{"formula": "ordered In0.5Ga0.25Al0.25Sb", "sg": "P3m1, trigonal", "xc": "PET-OMat-S (machine-learned potential)", "volume [Å³ per atom]": 33.3}
{"formula": "ordered Zn3Ga0.5Al1.5O6", "sg": "Cm, monoclinic", "case": "-1% [001] uniaxial strain", "xc": "MACE-MPA-0 (machine-learned potential)", "volume [Å³ per atom]": 11.1}